Simulation summary

Within optB86b-vdW, CuNbTe2 (No. 11) is found to have a calculated density of 7.67 g/cm3, an E_hull (compound itself excluded from the hull) of 29 meV/atom and a density of states at the Fermi level of 0.34 per eV per atom.

Within DFT (PBEsol), TiV2 (No. 139) is found to have a calculated density of 5.85 g/cm3, an E_hull (compound itself excluded from the hull) of 42 meV/atom and a density of states at the Fermi level of 1.48 per eV per atom.

Within optB86b-vdW, Ge2Se3 (No. 14) is found to have a calculated density of 4.96 g/cm3 and an E_hull (compound itself excluded from the hull) of 59 meV/atom.

CuGa2AsSe2 (No. 119) was studied in r2SCAN+rVV10, where its calculated density equals 5.52 g/cm3, its E_hull (compound itself excluded from the hull) equals 13 meV/atom and its energy of cohesion equals 3.62 eV per atom.

Within vdW-DF-cx, CuRuO4 (No. 65) is found to have a calculated density of 6.26 g/cm3, an E_hull (compound itself excluded from the hull) of 23 meV/atom and a density of states at the Fermi level of 0.36 per eV per atom.

Within r2SCAN+rVV10, Au2GaBS4 (No. 82) is found to have a calculated density of 6.85 g/cm3, an E_hull (compound itself excluded from the hull) of 141 meV/atom and an energy of cohesion of 3.95 eV per atom.

Within r2SCAN meta-GGA, scheelite-type strontium molybdate(VI) is found to have a calculated density of 4.69 g/cm3, an E_hull (compound itself excluded from the hull) of -256 meV/atom and an energy of cohesion of 5.90 eV per atom. Measurements on it find a density of 4.662 g/cm³ (298 K).

Within r2SCAN meta-GGA, L10 NiCu (No. 123) is found to have a calculated density of 9.32 g/cm3, an E_hull (compound itself excluded from the hull) of 80 meV/atom, an energy of cohesion of 4.19 eV per atom and a density of states at the Fermi level of 0.92 per eV per atom.